La5YAs6 in C2/m, no. 12, V(As) (q = 0) (site 1 of 2), 36 atoms per supercell by r²SCAN → density of states within about 0.4 eV of the Fermi energy 0.246 states/eV per atom
Hg2Zn3Te5 in Cm, no. 8 by PBEsol (remark: doubtful: the gap is so narrow that the bands may be inverted) → hole effective mass (harmonic mean over directions) 0.073 m_e
Mg6RhAg in I4/mmm, no. 139 by PBEsol → atomic volume 19.0 Å3/atom
Mg5YAg6(001) surface in P2/m, no. 10, film thickness 14.2 Å by r2SCAN+D3(BJ)+SOC → density of states within about 0.2 eV of the Fermi energy 0.389 states/eV per atom
SrRuGa(101) surface in P4/nmm, no. 129, film thickness 15.1 Å by MACE-MPA-0 (machine-learned potential) → specific surface energy 0.90 J m-2
K2NiTe2 in C2/m by PBEsol (remark: doubtful: the gap is so narrow that the bands may be inverted) → electron effective mass 0.47 m_e
RhCoAl2 in Fm-3m, Ru substituting for Co, 1 in 8 by AM05 (remark: doubtful) → ΔE_sub -0.41 eV
ScBi3S6 in R-3, no. 148, I(S) (site 1 of 2), with 8.33% iodine by HSE06 → calculated largest energy gap near the Fermi level 1.348 eV, calculated HOMO-LUMO gap 0.000 eV
Ti2Mo8Ge3Si3 in P1, no. 1, Ti(Ge) (q = 0) (next to 2 Ge and 8 Mo), 32 atoms per supercell by r2SCAN+SOC → density of states within about 0.4 eV of the Fermi energy 0.578 states/eV per atom
BeAg2SiSe4 in I-4, no. 82 by PBEsol → elastic tensor component C33 75.80 GPa, elastic tensor component C44 21.18 GPa, highest Γ-point phonon frequency of the simulation cell 477.4 1/cm, optical transition energy (median) 4.636 eV, Hill-averaged Poisson ratio 0.362, longitudinal sound speed in the polycrystalline material 4.134 km s⁻¹
Ta3B2 in P4/mbm, no. 127, Se(B), 1/12 substitution by r²SCAN → lattice parameter a 6.238 angstrom, unit-cell edge length c 3.317 angstrom, average distance from the dopant site to its nearest neighbor 2.267 angstrom, relative change in volume per atom 2.731 %
Pd2CuAl3 in P-3m1 by PBEsol → formation enthalpy -0.69 eV atom⁻¹
SrCu2SnSb2 in P-3m1, no. 164, V(Cu) (q = 0), pure-element reservoirs, 24-atom supercell by PBEsol → formation enthalpy 0.13 eV
HfTi2N3 in P-1, neutral Ti vacancy (site 2 of 2), 24-atom cell by r²SCAN → average outward displacement of the defect's nearest neighbors 0.092 angstrom, maximum host-atom displacement 0.124 angstrom
K3AlO3 in C2/m, no. 12, Pb(Al), 1/4 substitution by r2SCAN+rVV10 → cell spin magnetic moment 1 μ_B, largest on-site spin moment 0.235 μ_B
TaNb2SiC4 in P3m1, no. 156, B(C) (next to 3 Nb and 1 Si), 1/16 substitution by r2SCAN+SOC (remark: doubtful: it includes the strain energy of another functional's geometry) → ΔE_sub 0.72 eV